Calculated properties

r2SCAN+rVV10 gives a-Al0.61Sr0.39O1.305 (remark: a learned potential made the glass) a density (d) of 3.603 g cm⁻³, a Young's modulus E of 86.338 GPa, an average coordination number of the cations of 5.090, an average bond length of 2.192 angstrom and a ΔE_form of -3.256 eV per atom.

r2SCAN+rVV10 predicts that a-Hf0.46Al0.38Si0.16O1.81 (remark: a learned potential made the glass) has an average Born effective charge of Al of 2.94 e, an average Born effective charge of Hf of 4.70 e, an average Born effective charge of O of -2.12 e and an average Born effective charge of Si of 3.38 e.

r2SCAN+rVV10 gives a-Hf0.66Ba0.18Al0.16O1.74 (remark: a learned potential made the glass) an isochoric specific heat capacity from harmonic phonons at 100 K of 0.132 J/g·K, an isochoric specific heat capacity from harmonic phonons at 150 K of 0.190 J/g·K, an isochoric specific heat capacity from harmonic phonons at 200 K of 0.237 J/g·K, an isochoric specific heat capacity from harmonic phonons at 250 K of 0.272 J/g·K, an isochoric specific heat capacity from harmonic phonons at 300 K of 0.297 J/g·K and an isochoric specific heat capacity from harmonic phonons at 400 K of 0.331 J/g·K.

r2SCAN+rVV10 predicts that a-In0.59Al0.32Zn0.09O1.455 (remark: a learned potential made the glass) has an isochoric specific heat capacity from harmonic phonons at 500 K of 0.514 J/g·K and an isochoric specific heat capacity from harmonic phonons at 600 K of 0.533 J/g·K.